DFT results

## HfWN<sub>2</sub> [P-6m2], (11-20) surface plane, t<sub>film</sub> = 5.8 Å
PBEsol results
work function Φ: 4.2 eV

## Ge<sub>3</sub>N<sub>4</sub>, thin (0001)-oriented layer, thickness of about 8 Å, with substitution of the outermost N by As
PBE+D3 results
conduction band minimum below the vacuum level: 4.5 eV

## Si<sub>3</sub>Ge [P-4m2]
GFN1-xTB (tight binding) results
average volume per atom: 23 Å³/atom

## BaSrZr<sub>2</sub>O<sub>6</sub> [P4/mmm]
PBEsol results
remark: doubtful
heat of formation: -3.4 eV/atom

## FeGaCl<sub>6</sub> [R3], 2D sheet, 2-layer
LDA results
magnetization M: 0.6 μB/atom

## Ga<sub>5</sub>P<sub>2</sub>As<sub>3</sub> [Imm2]
PBEsol results
harmonic average of the effective mass of holes over crystal directions: 0.130 m_0
modulus of rigidity (Hill average): 47.10 GPa
VRH-averaged elastic modulus E: 116.9 GPa
Hill-averaged Poisson ratio: 0.241
theoretical Vickers hardness (H<sub>v</sub>, empirical model): 7.111 GPa

## TaVC<sub>2</sub> [P4/mmm], neutral missing vanadium atom, 32-atom supercell, elemental reference states
PBEsol results
defect formation enthalpy ΔH<sub>f</sub>: 4.3 eV

## triclinic RuP<sub>4</sub>, substitutional cobalt impurity at the ruthenium site (site 1 of 2), site fraction 1/6
HSE06 results
theoretical highest occupied to lowest unoccupied eigenvalue gap: 1.162 eV
net spin magnetic moment per cell: 1 μB
highest spin magnetic moment among all atomic sites: 0.904 μB

## TaMoN<sub>2</sub> [P3m1], neutral missing molybdenum atom (site 2 of 2), 32-atom supercell, elemental reference states
PBEsol results
remark: doubtful: it includes the strain energy of another functional's geometry
defect formation enthalpy ΔH<sub>f</sub>: 1.3 eV

## Al<sub>2</sub>Ga<sub>2</sub>PAs<sub>3</sub> [Amm2]
HSEsol results
theoretical bandgap: 1.9 eV

## MoAsBr [R3m], 2D sheet, 2-layer
r2SCAN+rVV10 results
remark: doubtful
work function Φ: 6.1 eV

## γ-TiCu, (110) surface plane, t<sub>film</sub> = 8.8 Å
r2SCAN results
work function Φ: 4.4 eV